Computed values

compound	symmetry	case	theory	remark	result
monoclinic MgB2O4	P2_1/c	-	DFT-r2SCAN	-	volume 7.9 Å³/atom
Sb(TeO3)Cl	R32	-	DFT-HSE06	-	calculated least direct gap 4.14 eV
Co2NbMoS6	P-3m1	-	r2SCAN+rVV10	-	volume 16.4 Å³/atom
cubic Ni2SnO4	Fd-3m	-	DFT-r2SCAN	-	volume 11.1 Å³/atom
orthorhombic CoPtGa2O6	Pcca	-	r2SCAN+U	-	formation energy -1.56 eV/atom
monoclinic Zn2(CO3)S	P2	-	r2SCAN+rVV10	-	volume 12.1 Å³/atom
monoclinic Nb4MnFeGe	P2/m	-	DFT-r2SCAN	-	largest atomic moment 2.83 μB; magnetisation 0.00 T; size of the spin polarisation at Fermi level 0.00 %; lead of parallel spins over the best other order -13 meV per magnetic atom
CsV3TeSe2	P21/m	-	r2SCAN+D4	-	gain of a spin spiral over the lowest collinear order 0.0 meV per magnetic atom; twist of the spin spiral 0 ° per nm; angle from collinear of the spiral's nearest spins that turn 0.00 °
triclinic Be2As2O7	P-1	-	DFT-r2SCAN	-	formation energy -1.82 eV/atom
monoclinic La2SnO4	P2_1/c	-	r2SCAN+rVV10	-	calculated band gap 2.42 eV
triclinic RuV2O5	P-1	-	r2SCAN+U	the magnetic order is undecided	largest atomic moment 1.27 μB; magnetisation 0.28 T; size of the spin polarisation at Fermi level 100 %
CsKSe	Pnma	-	diffusion Monte Carlo on cohesion (with LDA's fixed nodes)	-	cohesive energy by diffusion Monte Carlo 2.77 eV per atom
orthorhombic Mn4Nb8O7	Cmmm	-	DFT-r2SCAN	-	calculated band gap 0.00 eV
NaCo2O4	P21/m	-	r2SCAN+U	-	volume 10.8 Å³/atom
triclinic Fe9(OH)27·5H2O	P1	-	r2SCAN+U	-	formation energy -1.23 eV/atom
triclinic Ag3NiNbO5	P-1	-	r2SCAN+U	the magnetic order is undecided	largest atomic moment 1.68 μB; magnetisation 0.00 T; lead of parallel spins over the best other order 0.0 meV per magnetic atom
tetragonal Co5AlSi2	P4/mmm	-	PBEsol+DMFT at 600 K with a fixed double counting, paramagnetic	-	paramagnet's gap by DMFT 0.0 eV; largest instantaneous local moment along one axis by DMFT 1.79 μB; paramagnet's largest lasting local moment along one axis by DMFT 1.50 μB
BiCdTe	R-3m	-	HSE06 with spin-orbit coupling	-	calculated band gap 0.00 eV
orthorhombic Ga3AlO6	Pna2_1	-	DFT-r2SCAN	-	formation energy -2.38 eV/atom
trigonal V(OH)2	P-3m1	-	r2SCAN+U	-	largest atomic moment 2.27 μB; magnetisation 0.00 T; lead of parallel spins over the best other order -49 meV per magnetic atom
tetragonal CoMnGaCrN4	P4/nmm	-	DFT-r2SCAN	the magnetic order is undecided	largest atomic moment 2.98 μB; magnetisation 0.01 T; size of the spin polarisation at Fermi level 12 %; lead of parallel spins over the best other order -36 meV per magnetic atom
SrGdMnCrO6	P21	(001) surface	r2SCAN+U	may be polar	surface energy 1.31 J/m2
hexagonal BaTiHO2	-	-	DFT-r2SCAN	-	largest atomic moment 0.57 μB; magnetisation 0.00 T; size of the spin polarisation at Fermi level 0.00 %; lead of parallel spins over the best other order -10 meV per magnetic atom
orthorhombic KBaFe3CoAs4	Ccc2	-	DFT-r2SCAN	-	formation energy -0.53 eV/atom